According to HSE06 ΔSCF on r2SCAN geometries, a Ga atom (neighbours O at 1.81, 1.85, 1.85 and 1.86 Å; nearest metal Zn at 2.69 Å; 2.07 Å from the defect) at an O vacancy (charge +2; the missing O was bonded to 3 Ga and 1 Zn; nearest metals Ga at 2.1 Å, Zn at 2.3 Å, Ga at 2.4 Å, Ga at 2.4 Å and Ga at 3.1 Å) in low-density non-crystalline InGaZnO₄ (mass density 5.53 g/cm³) (remark: not checked against measurements; a learned potential made the glass; without the cell's charged background, about 0.2 eV higher per unit of positive charge) has a XPS chemical shift ΔE_b of the Ga 2p level relative to its mean in the defect-free film of 0.60 eV.